We ran r2SCAN+rVV10 on PdAu₃Sn₆ (P3m1) (remark: doubtful: the average over energy may be far from the value at the Fermi level itself, and can even change the other way) and found that its electronic density of states near the Fermi level (within about 0.2 eV) is 0.390 states/eV per atom.
When Co4Ni5Pt (Amm2) (+1.8% shear strain between [100] and [001]) is calculated with r2SCAN, the electronic density of states near the Fermi level (within about 0.2 eV) is 0.787 states/eV per atom, the spin polarization near the Fermi level is -63.54 %, the maximum site-projected spin moment is 2.021 μB, the elastic strain energy is 1.533 meV atom⁻¹ and the shear stress is 2.435 GPa.
When Ti₃MoAl₂ (P4/mmm) (at 8 gigapascals) is calculated with TM, the electronic density of states near the Fermi level (within about 0.2 eV) is 0.644 states/eV per atom.
When Cr₂BiTe₆ (P3̄1m) is calculated with LDA, the electronic density of states near the Fermi level (within about 0.2 eV) is 0.526 states/eV per atom, the spin polarization near the Fermi level is -1.70 % and the maximum site-projected spin moment is 2.276 μB.
When Mo₂Ru₃ (P3m1) is calculated with rSCAN, the electronic density of states near the Fermi level (within about 0.2 eV) is 0.882 states/eV per atom.
We ran PBEsol on MnNi3Pt (I4mm) (remark: not the ground state) and found that its electronic density of states near the Fermi level (within about 0.2 eV) is 1.463 states/eV per atom, its spin polarization near the Fermi level is 4.58 % and its maximum site-projected spin moment is 2.913 μB.
When YCo₂Si₂ (I4/mmm) (at 20 gigapascals) is calculated with AM05, the electronic density of states near the Fermi level (within about 0.2 eV) is 0.495 states/eV per atom.
We ran PBEsol on Zr3NbC2N2 (R-3m) and found that its electronic density of states near the Fermi level (within about 0.2 eV) is 0.303 states/eV per atom.
When Ti₄MnCo (Cmmm) is calculated with HISS+SOC, the electronic density of states near the Fermi level (within about 0.2 eV) is 0.677 states/eV per atom.
When Ti3TaTl2C2 (P3m1) is calculated with HSE06, the electronic density of states near the Fermi level (within about 0.2 eV) is 0.260 states/eV per atom, the VRH shear modulus G is 106.0 GPa, the E_VRH is 259.4 GPa, the C11 is 323.5 GPa, the C12 is 79.12 GPa and the C13 is 83.17 GPa.
We ran PBEsol on NbRuMo4 (Cmmm) and found that its electronic density of states near the Fermi level (within about 0.2 eV) is 0.904 states/eV per atom, its VRH shear modulus G is 106.8 GPa, its E_VRH is 282.6 GPa, its ν_VRH is 0.324, its aggregate compressional wave velocity V_P is 6.268 km s⁻¹ and its polycrystalline shear wave velocity is 3.202 km s⁻¹.
When Hf3ZrP4O2 (Amm2) is calculated with vdW-DF2, the electronic density of states near the Fermi level (within about 0.2 eV) is 0.151 states/eV per atom.